We ran r2SCAN meta-GGA on P_C in WMo₂C₃ (space group P6̄2m) (1 in 18) and found that its lattice constant a is 5.079 Å, its cell parameter along the c axis is 2.847 Å, its mean dopant-site bond length (CN = 6) is 2.308 Å and its change in cell volume per atom is 2.262 %. When V_Si× in YAuSi (space group P6₃/mmc) (24-atom cell) is calculated with HISS, the density of states within about 0.4 eV of the Fermi energy is 0.351 states/eV per atom. When the (010) surface of Sr5Si4 (space group C2/m) (4.8 Å film) is calculated with DFT-LDA, the workfunction is 0.96 eV. When NbFe₄Pt₅ (space group P4/mmm) is calculated with r2SCAN meta-GGA, the net spin moment is 1.43 μB/atom. When Sb_Al× (next to 4 Sb) in Ga₂Al₄AsSb₅ (space group C2) (36-atom cell) is calculated with DFT (PBEsol) (remark: doubtful), the M_tot per cell is 0.253 μB and the largest local spin magnetic moment μ_spin is 0.026 μB. When V_Al× (12-fold site) in NbCoAl₅ (space group P4/mmm) (28-atom cell) is calculated with HSE06 hybrid DFT, the density of states within about 0.4 eV of the Fermi energy is 0.292 states/eV per atom. When Tl3CoCl5 (space group I4/mcm) is calculated with DFT-LDA, the largest local spin magnetic moment μ_spin is 2.378 μB. We ran DFT (PBEsol) on V_Al× in Al₂S₂Se (space group I4₁md) (40-atom cell, from the pure elements) and found that its E_form is 4.35 eV. When InSiS3 (space group P-31m) is calculated with HSE12s, the calculated lowest direct bandgap is 3.017 eV. When the La₂BiTe(101) surface (space group I4₁/amd) (11.6 Å film) is calculated with optPBE-vdW, the surface energy σ is 0.81 J/m^2. We ran PET-OMat-S (machine-learned potential) on the CoAg₃Cu₂(112̄0) surface (space group P3m1) (8.2 Å film) and found that its surface energy σ is 0.95 J/m^2. When Cl_Te (site 4 of 4) in Pb₇SSe₂Te₄ (space group P1) (1 in 8) is calculated with MACE-MPA-0 (machine-learned potential), the ΔE_sub is -0.99 eV. We ran rev-vdW-DF2 on SbSe (space group Cm) and found that its cell volume per atom is 28.9 Å^3/atom. When the UReB₄(010) surface (space group Cmmm) (9.3 Å film) is calculated with r2SCAN meta-GGA, the surface energy σ is 2.78 J/m^2. When V substituting for Sc (next to 2 C and 1 N) in Sc4CNSe2 (space group P2/m) (1 in 16) is calculated with PBEsol+DMFT, the largest long-lived d-shell local moment in the paramagnetic state is 1.723 μB and the largest instantaneous d-shell magnetic moment is 2.369 μB. When the MgPbSnS₃(112̄0) surface (space group P3m1) (9.9 Å film) is calculated with HISS, the ionisation energy is 4.69 eV. When the IrRh₂Ni₂Al₅(112̄0) surface (space group R3m) (8.3 Å film) is calculated with DFT (PBEsol), the density of states within about 0.2 eV of the Fermi energy is 0.443 states/eV per atom. When Sb_Ca× in Ca₂Pd₃Sb₂ (space group C2/m) (28-atom cell) is calculated with MGGAC, the density of states within about 0.4 eV of the Fermi energy is 0.353 states/eV per atom. When Ta_Sn in cubic stannous telluride (1 in 16) is calculated with HISS, the M_tot per cell is 3 μB and the largest local spin magnetic moment μ_spin is 1.968 μB. When Nb5S2 (space group I4/mmm) is calculated with HSE06 hybrid DFT, the density of states within about 0.4 eV of the Fermi energy is 0.521 states/eV per atom. When MnVB₆ (space group Cm) is calculated with DFT (PBEsol), the cell volume per atom is 7.4 Å^3/atom. We ran HISS on scandium digermanide (space group Cmcm) and found that its density of states within about 0.2 eV of the Fermi energy is 0.292 states/eV per atom. When Hg_Li (next to 6 Cl) in Li₄Cl₃Br (space group Pm3̄m) (1 in 16) is calculated with DFT-LDA, the M_tot per cell is 0.926 μB and the largest local spin magnetic moment μ_spin is 0.357 μB. We ran r2SCAN meta-GGA on V_Rb× in Rb₂MgMnF₆ (space group P4/mmm) (30-atom cell) (remark: not the ground state) and found that its mean radial shift ⟨Δr⟩ of the defect's first neighbours (negative if inward) is 0.051 Å and its maximum displacement of a host atom from its unrelaxed position is 0.124 Å. When the (110) surface of Fe3CoNi (space group P4mm) (6.9 Å film) is calculated with DFT (PBEsol), the workfunction is 4.72 eV. When MgCd₇Se₄Te₄ (space group P3m1) is calculated with r2SCAN meta-GGA, the lattice constant a is 4.476 Å and the cell parameter along the c axis is 29.21 Å. We ran HSEsol on the (111) surface of Cs2BiF6 (space group Fm-3m) (5.4 Å film) (remark: doubtful: it includes the strain energy of another functional's geometry) and found that its surface energy σ is 0.06 J/m^2. We ran r2SCAN meta-GGA on La₃Ni₂Ge₂ (space group Immm) and found that its lattice constant a is 4.318 Å, its length of lattice vector b is 4.356 Å, its cell parameter along the c axis is 17.64 Å, its ρ is 6.798 g/cm3, its mean NN distance is 2.679 Å and its shortest nearest-neighbor distance is 2.393 Å. We ran DFT (PBEsol) on a vanadium-for-tungsten substitution (site 3 of 4) in Ta₂W₃ (space group P4/mmm) (1 in 24) and found that its ΔE_sub is 0.12 eV. When V2W2B3C (space group Cm) is calculated with r2SCAN meta-GGA, the avg. distance from B to its 2 NNs is 1.805 Å and the avg. distance from C to its 2 NNs is 1.785 Å. We ran HSE12 on Pb₃SeTe₂ (space group Pmmn) and found that its calculated lowest direct bandgap is 1.139 eV. When VRuIrGa (space group F4̄3m) is calculated with DFT (PBEsol), the density of states within about 0.2 eV of the Fermi energy is 0.997 states/eV per atom, the mean carrier speed at the Fermi energy is 1.601 10⁵ m/s, the spin polarization around the Fermi energy is 77.04 %, the shear modulus (VRH average) is 77.69 GPa, the VRH Young's modulus is 212.2 GPa and the elastic constant C11 is 323.4 GPa.